{"compound": "Ru-Ni-Cu compound RuNiCu2", "space_group": "No. 160", "system": "(11-20) facet, 3.9 Å thick", "method": "r²SCAN", "remark": "doubtful: the cells may be in different spin or electronic states, so their differences needn't come from the stated change", "surface energy γ [J m-2]": 2.20}
{"compound": "YRhZn", "space_group": "P-62m", "method": "GGA-PBEsol", "lowest zone-center optical phonon frequency (negative if imaginary) [cm^-1]": 89.73}
{"compound": "vanadium molybdenum silicide (V3Mo3Si2)", "space_group": "No. 155", "system": "Al replacing Si (Al_Si), 1 out of 8", "method": "BEEF-vdW", "DOS near E_F (about ±0.4 eV) [states/eV per atom]": 0.600}
{"compound": "cesium calcium bromide (CsCaBr3)", "space_group": "No. 63", "method": "HISS", "calculated band gap E_g [eV]": 6.15}
{"compound": "LiRuO3", "space_group": "P21/m", "method": "MACE-MPA-0 (machine-learned potential)", "remark": "doubtful: it relaxed to a cell whose proportions differ from the given one's by over 8%; without LO-TO splitting", "ω_max(Γ) [cm^-1]": 733}
{"compound": "Zn3GeSb4", "space_group": "No. 121", "system": "neutral C interstitial (C_i), 32-site supercell", "method": "HSE", "DOS near E_F (about ±0.4 eV) [states/eV per atom]": 0.285}
{"compound": "Mg3BN3", "space_group": "No. 123", "system": "P replacing B (P_B), 1 out of 8", "method": "r²SCAN", "maximum local spin moment [μ_B]": 0.133}
{"compound": "Ni-Sn-Bi compound NiSnBi", "system": "(11-20)-oriented film, ~8 Å thick, indexed on the ordered crystal's axes, outermost Sn replaced by In", "method": "HISS", "calculated band gap E_g [eV]": 0.00}
{"compound": "magnesium lanthanum copper arsenide (MgLaCuAs2)", "space_group": "No. 156", "method": "HSE", "calculated band gap E_g [eV]": 1.03}
{"compound": "Ta-Mo-Fe compound Ta5Mo4Fe", "space_group": "No. 123", "system": "neutral Fe vacancy (V_Fe), 40-site supercell", "method": "r²SCAN", "average outward displacement of the defect's nearest neighbors [angstrom]": -0.035, "maximum host-atom displacement [angstrom]": 0.036}
{"compound": "Hf-Mo-Ru compound Hf2MoRu", "space_group": "No. 123", "system": "(1 1 0) facet, 9.1 Å thick", "method": "HSEsol", "calculated band gap E_g [eV]": 0.00}
{"compound": "zirconium carbide (Zr3C)", "system": "(11-20)-oriented film, thickness: approx. 8 Å", "method": "DFT-LDA", "work function φ [eV]": 2.89}
{"compound": "Na4Zn2TiSnS2Se6", "space_group": "Cm", "method": "optB88-vdW", "calculated band gap E_g [eV]": 0.63}
{"compound": "lithium platinum bromide (Li2PtBr6)", "space_group": "No. 162", "system": "free-standing 2D crystal, N = 2 layers", "method": "HSE06+D3", "conduction band minimum below the vacuum level [eV]": 4.82}
{"compound": "3C-AlN", "system": "Ru replacing Al (Ru_Al), 12.5% Ru substitution", "method": "GGA-PBEsol", "a-axis length [angstrom]": 4.417, "mean distance between the dopant and its 4 nearest neighbours [angstrom]": 2.000, "volumetric strain based on volume per atom [%]": 2.715}
{"compound": "W2Mo2Si6GeC9", "space_group": "No. 6", "system": "small pair separation", "method": "GGA-PBEsol", "DOS near E_F (about ±0.4 eV) [states/eV per atom]": 0.376}
{"compound": "Au8CuIn2", "space_group": "Immm", "system": "(001) surface, 11.8 Å film", "method": "GGA-PBEsol", "surface energy γ [J m-2]": 1.00}
{"compound": "HfZrAg", "space_group": "P4/nmm", "system": "Zn substituting for Ag, 1 in 8", "method": "GGA-PBEsol", "substitution energy E_sub [eV]": -0.19}
{"compound": "ordered VMoGe1.5Si2.5", "space_group": "No. 38", "system": "Ti replacing vanadium (Ti_V) (next to 3 Ge and 7 Si), 1 out of 6", "method": "MS-PBEl", "DOS near E_F (about ±0.4 eV) [states/eV per atom]": 0.346}
{"compound": "Nb2Cu", "system": "(101) film, about 8 Å thick", "method": "GGA-PBEsol", "a-axis length [angstrom]": 5.033, "cell length b [angstrom]": 5.033, "average distance from each atom to its closest neighbor [angstrom]": 2.553, "distance between the outermost atomic planes [angstrom]": 5.995}
{"compound": "vysotskite (PdS)", "system": "Bi replacing Pd (Bi_Pd) (site 3 of 3), 1 out of 16", "method": "r2SCAN+rVV10", "substitution energy E_sub [eV]": 0.88}
{"compound": "La6In2CO", "space_group": "Fm-3m", "system": "Si substituting for C, 1 in 4", "method": "HSE", "remark": "doubtful", "substitution energy E_sub [eV]": 1.01}
{"compound": "tantalum nickel phosphide (TaNi2P2)", "system": "(11-20)-oriented film, ~15 Å thick, indexed on the ordered crystal's axes, outermost Ni replaced by Pt", "method": "r²SCAN", "DOS near E_F (about ±0.2 eV) [states/eV per atom]": 0.518}
{"compound": "Sn2Ge5C", "space_group": "Pm", "system": "neutral C interstitial, 32-atom cell", "method": "HSE", "DOS near E_F (about ±0.4 eV) [states/eV per atom]": 0.082}